We ran r2SCAN on MgRbCsSe2 in I-4m2, No. 119 and found that its CBM effective mass is 0.27 m_e. When wurtzite boron phosphide in P6_3mc, No. 186 (-3% (0001) biaxial strain) is calculated with r2SCAN, the strain energy per atom is 34.38 meV per atom and the direction-averaged in-plane stress σip (positive for tension) is -16.54 GPa. We ran DD-RSH-CAM on M'-type lutetium tantalate (-2.4% (100) biaxial strain) and found that its computed smallest valence-to-conduction band gap at the same k-point is 7.085 eV. We ran HSE06 on AgMnSc2C in P4/mmm, No. 123 ([001] axis strained uniaxially by +0.5%) and found that its computed electronic band gap is 0.0 eV. We ran N12 on SnCdS2 in C2/m, No. 12 (+2.4% (001) biaxial strain) and found that its strain energy per atom is 7.308 meV per atom and its direction-averaged in-plane stress σip (positive for tension) is 2.340 GPa. When Al5N2Sb3 in Imm2, No. 44 is calculated with PET-OMat-S (machine-learned potential), the arithmetic mean of the Voigt and Reuss shear moduli is 26.86 GPa, the Young's modulus E in the Hill approximation is 71.82 GPa, the Poisson's ratio νH in the Hill approximation is 0.337, the polycrystalline longitudinal elastic wave velocity vl is 4.983 km/s, the isotropic aggregate VS is 2.472 km/s and the elastic Debye temperature θD is 304.6 K. When Mn2BeO3 in Imm2, No. 44 (constrained to the BeZn2O3 lattice) is calculated with r2SCAN, the net magnetization is 1.7 μB/atom. We ran r2SCAN on Al7P2As3Sb2 in R3m and found that its CBM effective mass is 0.35 m_e. When KB2SbO6 in R-3, No. 148 is calculated with DD-r²SCANH, the computed smallest valence-to-conduction band gap at the same k-point is 8.362 eV. When Zn3BeS4 in R3m, No. 160 ([1-100] axis strained uniaxially by +0.8%) is calculated with PBE0, the computed electronic band gap is 4.5 eV. When AsSBr in P2_1/m, No. 11 is calculated with HSE06+D3, the computed smallest valence-to-conduction band gap at the same k-point is 1.956 eV. When scheelite-type yttrium orthovanadate is calculated with PBEsol, the ΔEf is -3.1 eV per atom. When Hg2CdZn3Se4Te2 in Cm, No. 8 is calculated with SG4 (remark: doubtful: it includes the strain energy of another functional's geometry), the energy relative to the composition-weighted average of Cd2HgSe2Te and Zn2HgSe2Te in their P3m1 forms is 7.646 meV per atom. When HfLi2Na2O4 in C2/m, No. 12 is calculated with r2SCAN, the mean atomic volume is 12 Å³ per atom. When CaKP in P4/nmm, No. 129 is calculated with HSE06, the computed electronic band gap is 2.4 eV. We ran LDA on Cu2Ni3La in P6/mmm, No. 191 (remark: doubtful: it includes the strain energy of another functional's geometry) and found that its ΔEf is -0.2 eV per atom. In experiments on it, the formation enthalpy is -128.3 kJ/mol, or -0.2216 eV/atom (298 K). When chalcopyrite magnesium germanium phosphide is calculated with LDA, the ΔEf is -0.3 eV per atom. When In6N5As in P31m, No. 157 is calculated with PET-OMat-S (machine-learned potential) (remark: without LO-TO splitting), the ω_max(Γ) is 533 cm-1. When ZnRu2Y2 in Immm, No. 71 (+2.4% shear deformation between [010] and [100]) is calculated with r2SCAN (remark: without LO-TO splitting), the ω_max(Γ) is 210 cm-1. When Zr2N in P4_2/mnm, No. 136 (constrained to the Ti2N lattice) is calculated with LDA (VWN), the computed electronic band gap is 0.0 eV. When SnMg3Se4 in P4/mmm, No. 123 is calculated with PET-OMat-S (machine-learned potential), the mean atomic volume is 23 Å³ per atom. We ran HSE06 on Ti3Cu2 in I4/mmm and found that its B0 is 132 GPa. We ran r2SCAN on RbN3 in I4/mcm (on the lattice of KN3) and found that its static dielectric constant is 4. We ran CHGNet 0.3.0 (machine-learned potential) on TiCrSi3C5 in P3m1, No. 156 and found that its mean atomic volume is 11 Å³ per atom.